Calculated properties

ωB97M-V/SMD//B3LYP-D4 gives the breaking of the Si-O bond in a cluster model of SiO2, Si(OSiH3)(OH)2-OSiH3, on reaction with HF in the aqueous phase (with 6 extra explicit water molecules and 1 M etchant, via an associative route) (remark: this method missed its lab check; in ωB97M-V/SMD it lies below a neighboring minimum, so is no barrier from that side) a Gibbs energy of the third transition state relative to the separated reactants (Si-O breaks, 25 °C) of 38.0 kJ/mol. DFT (r2SCAN) gives a Ga atom (neighbours O at 1.82, 1.84, 1.85 and 1.88 Å; nearest metal In at 3.05 Å; 4.75 Å from the defect) at an O vacancy (charge +1; the missing O was bonded to 2 In and 2 Ga; nearest metals Ga at 1.8 Å, In at 2.5 Å, Ga at 2.6 Å, In at 2.8 Å and Ga at 3.4 Å) in amorphous In-Ga oxide (In:Ga = 2:1) (remark: a learned potential made the glass; it may ionize in a larger cell; this form is never the stable one in HSE06) a net s spin on the atom (in its PAW sphere) of 0.006 electrons, a net p spin on the atom (in its PAW sphere) of 0.005 electrons and a net d spin on the atom (in its PAW sphere) of 0.000 electrons. r2SCAN ΔSCF on r2SCAN+rVV10 geometries predicts that a surface Ru atom (bonded to 9 Ru, and to C of the adsorbate; level with the adsorbate-free surface's top heavy atom) beside the adsorbed product of the step aniline → NHPh* + H* (aniline dissociates at a bond to H) on bare Ru(0001) surface (adsorbed at a surface density of 0.99 × 10¹⁴ per cm²) (remark: its lab check passed, but had no case like this; the product may have lower forms) has a core-level Ru 3d5/2 binding energy (from the Fermi level, calibrated to one measured line) of 279.73 eV, a core-level Ru 3d5/2 binding-energy shift (relative to the substrate's own line) of -0.27 eV, an initial-state part of the Ru 3d5/2 shift (relative to the substrate's own line) of -0.24 eV and a final-state (screening) part of the Ru 3d5/2 shift (relative to the substrate's own line) of -0.03 eV. rev-vdW-DF2 predicts that Ni_6 on clean GaN(10-10) (lowest-energy geometry found, no chemical reaction with the support) (remark: the same calculation in r2SCAN+rVV10 missed its lab check; the program warned about an electronic state; the flat form isn't level) has a binding energy per atom against free atoms (positive if bound) of 3.82 eV. transition-state theory on rev-vdW-DF2//r2SCAN+rVV10 gives the reaction Mo(CO)6 → Mo(CO)5* + CO* at a full inhibitor layer of aniline (bound by aniline → C6H6N* + ½ H2; 2.0 per nm²), less one molecule per cell, on pristine W(110) (in-plane cell area 1.48 nm², pressure of the gas 10 Pa) (remark: not checked against measurements; from a constrained structure, not a true saddle; other bonds change too; with estimated vibrations) a log10 of the net rate per site in s⁻¹, ignoring competing reactions (150 °C) of 4.2, a log10 of the net rate per site in s⁻¹, ignoring competing reactions (250 °C) of 4.2 and a log10 of the net rate per site in s⁻¹, ignoring competing reactions (350 °C) of 4.1. r2SCAN ΔSCF gives an O atom (neighbours Zn at 2.04 Å (which has 4 O), In at 2.15 Å (6 O), In at 2.18 Å (6 O), In at 2.41 Å (6 O)) in amorphous In-Zn-O with In:Zn = 1:1 (melt-quench model no. 4, without defects) (remark: not checked against measurements; a learned potential made the glass) a core-level O 1s binding-energy shift (relative to its element's mean in the defect-free film) of -0.34 eV. PBE0-D3(BJ) gives gaseous GeCl4 a dipole moment of 0.00 D, a HOMO energy of -9.67 eV, a calculated HOMO-LUMO gap of 7.15 eV, a zero-point energy of 15.0 kJ/mol, a standard entropy at 298 K of 348 J/(mol K) and a harmonic wavenumber of the strongest infrared band of 456 cm-1. RPBE on rescaled r2SCAN geometries predicts that a free-standing 0.62 nm thick (111) film of NiSi2 (Fm-3m) (6 atomic layers, both faces Si-terminated and cut 0.78 Å above the next Ni layer, with 8 F atoms/nm² adsorbed in an ordered layer on the top face, 300 K, current along [1-21]) (remark: not checked against measurements; for the clean film: a slightly lower magnetic state may exist) has a ratio to the clean film's ballistic conductance (along the same crystal direction) of 1.00. r2SCAN-D4/SMD//B3LYP-D4 with 12 explicit outer waters gives the reaction [Ni(H2O)6]²⁺ + C2H6O7P2²⁻ ⇌ [Ni(C2H6O7P2)(H2O)4] + 2 H2O in aqueous solution (ligand, in any protonation state: 1-hydroxyethane-1,1-diphosphonate) (remark: the same calculation in ωB97M-V/SMD missed its lab check; the method's mean absolute error on like measurements is 1.9 log units) a log10 of the binding constant at 25 °C of 8.8. harmonic transition-state theory on r2SCAN+rVV10//rev-vdW-DF2 gives adsorbed Al(CH3)3I + adsorbed Cu → adsorbed Al(CH3)2I + adsorbed Cu(CH3) on Al-terminated θ-CuAl2(001) (remark: the same calculation in rev-vdW-DF2 missed its lab check on barriers; only an estimate, as no saddle converged) a log10 of the backward rate constant in s⁻¹ (300 °C, per site at unit coverages) of 0.6. transition-state theory on optB88-vdW//r2SCAN+rVV10 gives the reaction [C5H7O2]* + Ru(PhEt)(Et-chd) → [C5H7O2]Ru(PhEt)* + Et-chd (Ru(PhEt)(Et-chd) = (1-ethyl-1,4-cyclohexadiene)(ethylbenzene)ruthenium) at a full inhibitor layer of acetylacetone (enol) (bound by Hacac + NH2* → C5H7O2* + NH3; 3.4 per nm²) on non-crystalline Si3N4 with 4.3 surface NH2 and 4.3 surface NH per square nanometer (in-plane cell area 1.16 nm², pressure of the gas 10 Pa) (remark: not checked against measurements; from a constrained structure, not a true saddle; its edge-sharing tetrahedra may be unusually reactive; one patch of a glass that a learned potential made; the products lie above the transition state; the slab has a lower form; with estimated vibrations) a log10 of the reaction probability per collision (250 °C) of -22.7. ωB97X-D3(BJ) predicts that gaseous SnMeBr⁺ (doublet, cation of: bromo(methyl)tin) has a Sn-C distance of 2.199 Å, a Sn-Br distance of 2.393 Å and a Br-Sn-C angle of 112 degrees. ωB97M-V//ωB97X-D3(BJ) gives the gas-phase ion-pair formation e⁻ + C3H8 → nPr⁺ (rearranged) + H⁻ + e⁻ (parent molecule: propane) (remark: not checked against measurements) a thermochemical threshold energy at 0 K of 10.61 eV. r2SCAN with semicore states gives a Zn atom (bonded to 4 O at 1.92 to 2.07 Å) in a-InGaZnO4 (melt-quench model no. 3, without defects) (remark: such values missed their lab check; a learned potential made the glass) a quadrupole coupling C_Q of ⁶⁷Zn of -15.3 MHz. DFT (r2SCAN) predicts that a Re dopant on a Zr site (ReZr) in monoclinic ZrO2 (total magnetic moment 1 μB for q = -2 and 0 μB for q = -3) (remark: one charge is never the lowest (negative U); the spin is unsure; a lower electronic state was found; such values missed their lab check) has a relaxation energy (charge -2, from the geometry of charge -3) of 0.77 eV and a relaxation energy (charge -3, from the geometry of charge -2) of 1.03 eV. r2SCAN+rVV10 predicts that epitaxial Pt strained to the in-plane lattice of Os(0001) (2 ML thick) has a work function of 5.83 eV, a shortest distance from the first layer to substrate Os of 2.74 Å, a Bader charge per atom of the first layer of -0.08 e, a magnitude of the top layer's Hirshfeld spin moment per atom of 0.00 μB and a top layer's d-band centre relative to the Fermi level of -2.35 eV. r2SCAN with HSE06 band edges predicts that a Zr dopant on an Al site (ZrAl) in alpha-Al2O3 (remark: this method missed its lab check) has a highest stable charge of 1 e and a lowest stable charge of -1 e. PBEsol on HSE06 geometries predicts that the F-H pair (F_O–H_i) in ordered Hf0.5Zr0.5O2 (Pc) (polar orthorhombic phase, Hf and Zr in alternate (001) planes, charge +1, spin 1/2, on the O site with 1 Hf and 2 Zr at a mean 2.11 Å, about C1 symmetry, nucleus: Zr with 6 O at 2.10 to 2.40 Å and 1 F at 2.20 Å, with the most spin) (remark: hardly checked against measurements for such a metal; this charge is never the stable one; much of the isotropic part may be the PAW potential's error; the isotropic part is numerically unsure by about 3 MHz; the orbital term is left out, and may be large; the isotropic part lacks core polarization) has an isotropic ⁹¹Zr hyperfine coupling a of 47.0 MHz. DFT (r2SCAN) predicts that a Rh dopant on a Ge site (RhGe) in ordered Ge0.25Si0.75 (P-4m2) (alloy with an ordered atomic arrangement) has a distance from the Rh atom to its nearest neighbour, Si (charge +1) of 2.32 Å, a displacement of the Rh atom from the lattice site (charge +1) of 0.06 Å, a distance from the Rh atom to its nearest neighbour, Si (charge 0) of 2.31 Å, a displacement of the Rh atom from the lattice site (charge 0) of 0.07 Å, a distance from the Rh atom to its nearest neighbour, Si (charge -1) of 2.29 Å and a displacement of the Rh atom from the lattice site (charge -1) of 0.07 Å. DFT (r2SCAN) predicts that a freestanding [100]-oriented nanowire, 0.65 nm in diameter, of Al3Sc (Pm-3m) (wire stoichiometry Al6Sc2, 8 atoms in the 1D unit cell, temperature 300 K, axial current flow) (remark: not checked against measurements; another spin state competes) has a ballistic conductance (Fermi level shifted by -0.2 eV) of 2.62 G₀, a ballistic conductance (Fermi level shifted by -0.1 eV) of 3.87 G₀, a ballistic conductance (Fermi level shifted by +0.1 eV) of 2.46 G₀ and a ballistic conductance (Fermi level shifted by +0.2 eV) of 3.06 G₀. DFT (r2SCAN) predicts that near-interface trivalent germanium (two Ge back bonds, one O back bond), Al2O3 on Ge(001) (0.3 Å into the Ge from interface 2, the lower (001) face of Ge against Al2O3, total charge 0, reaction: Ge• + H2O → Ge-OH + H) (remark: one path at one site in one model; the bonds that change differ from those named; the released atom ends up bonded, not free; not checked against measurements) has an energy of the final state relative to the neutral dangling bond alone and H2O in the gas of -0.10 eV. CCSD(T)-corrected RPA+rSE//r2SCAN+rVV10 predicts that SiMe3(NMe2) adsorbed on Si(100)-(2×1), with one Cl on each dimer atom (intact molecule, surface coverage 0.85 nm^-2) (remark: not checked against measurements) has an adsorption energy (negative if bound) of -0.49 eV. r2SCAN-D4//ωB97X-D3(BJ) predicts that dissociative ionization of gaseous GaH2(OH2) by electron impact to give GaH2 + H2O⁺ + 2 e⁻ (remark: not checked against measurements) has a thermochemical threshold energy at 0 K of 12.79 eV. HSE06-D3(BJ)//r2SCAN+rVV10 predicts that the reaction O-H* + Ru(EtCp)2 → O-Ru(EtCp)* + EtCpH (Ru(EtCp)2 = bis(ethylcyclopentadienyl)ruthenium) at a full inhibitor layer of butylphosphonic acid (bound by BuPO3H2 + OH* → PC4H10O3* + H2O; 4.7 per nm²), less one molecule per cell, on amorphous Ta2O5 with 4.7 OH per nm² (1.27 nm² cell) (remark: not checked against measurements; one patch of a glass that a learned potential made; the reference layer relaxed to a lower form; the separated products may be too high; the slab has a lower form) has a reaction energy (from the separated reactants to the separated products) of 1.79 eV. DFT (r2SCAN) gives an In atom (with a share of the trapped electrons; neighbours O at 2.17, 2.17 and 2.43 Å; nearest metal Zn at 2.70 Å; 1.08 Å from the defect) at an O vacancy (charge 0; the missing O was bonded to 1 In, 1 Ga and 1 Zn; nearest metals In at 1.1 Å, Zn at 1.8 Å, Ga at 2.9 Å, Zn at 3.1 Å and Zn at 3.3 Å) in amorphous mixed oxide of indium, gallium and zinc in the atomic proportions 1:1:4 (remark: a learned potential made the glass) a gain of s electrons in the atom's sphere (relative to the same atom without the defect) of 0.26. optB86b-vdW on r2SCAN geometries predicts that vacancy-mediated migration of Cu in RuTi (Pm-3m) (at a Ru lattice site with a paired Ru vacancy, rich limits bounded by the pure elements or by spontaneously forming vacancies, no competing compounds included) (remark: the same calculation in r2SCAN missed its lab check; an upper bound; diffusion in real samples may be far faster) has an activation energy of diffusion with equilibrium vacancies (Ru-rich) of 6.50 eV and an activation energy of diffusion with equilibrium vacancies (Ti-rich) of 4.97 eV. ωB97M-V//ωB97X-D3(BJ) gives gaseous SiCl2(NMe2)2 (name: dichlorobis(dimethylamino)silane) a N 2p share of the orbital emptied by vertical ionization of 69 %, a H 1s share of the orbital emptied by vertical ionization of 17 %, a Cl 3p share of the orbital emptied by vertical ionization of 6 %, a C 2p share of the orbital emptied by vertical ionization of 5 % and a root-mean-square radius of the orbital emptied by vertical ionization of 1.7 Å. r2SCAN molecular dynamics gives one impact of a neutral 25 eV Ar atom on bare monoclinic HfO2(-111) (incident along the normal, on a line that passes 0.80 Å from O 1.2 Å below the top and 1.59 Å from Hf 1.2 Å below the top, slab at 0 K, depths below the host's highest atom, negative above it) (remark: one trajectory, not a mean) a kinetic energy of the projectile (at 1.2 fs) of 25.03 eV, a kinetic energy of the projectile (at 7.1 fs) of 25.05 eV, a kinetic energy of the projectile (at 13 fs) of 24.89 eV, a kinetic energy of the projectile (at 19 fs) of 23.60 eV, a kinetic energy of the projectile (at 25.3 fs) of 17.29 eV and a kinetic energy of the projectile (at 33.5 fs) of 4.77 eV. RPBE//rev-vdW-DF2 gives CH2CHCHCH(a) → CHCHCHCH(a) + H(a) on the Mo(110) facet (remark: not checked against measurements) a reaction energy (each species adsorbed separately) of -0.58 eV. ωB97M-V/C-PCM//B3LYP-D4 predicts that Si–Ge bond cleavage in SiH(GeH3)(OH)-GeH3 (a cluster model of SiGe) by HF2⁻ in aqueous solution (with 3 extra explicit water molecules and 1 M etchant, via an associative route) (remark: this method missed its lab check) has a Gibbs energy of the third intermediate relative to the separated reactants (with the bond broken and a new group on the center, 25 °C) of 37.6 kJ/mol and a Gibbs energy of the product complex relative to the separated reactants (25 °C) of -85.8 kJ/mol. PBEsol ΔSCF on r2SCAN+rVV10 geometries gives a surface Ni atom (bonded to H and 4 Si, and to Al of the adsorbate; 0.1 Å above the adsorbate-free surface's top heavy atom) beside reacted AlHMe2 (split into CH4Al (on Ni and Si) and CH3 (on Si)) on pristine (010) facet of Pnma NiSi (smallest lattice constant b) (adsorbed at a surface density of 0.89 × 10¹⁴ per cm²) (remark: its lab check passed, but had no case like this; the thin slab distorts; the surface is metastable, as it has a lower form; its calibration, in a metal, may not carry over; other products may be lower) a core-level Ni 2p3/2 binding energy (from the Fermi level, calibrated to one measured line) of 853.41 eV. r2SCAN-D4//ωB97X-D3(BJ) gives the gas-phase dissociative ionization e⁻ + GaMe(Me-amd) → Ga(Me-amd)⁺ + CH3 + 2 e⁻ (Me-amd: N,N'-dimethylacetamidinato) (remark: not checked against measurements) a thermochemical threshold energy at 0 K of 8.45 eV.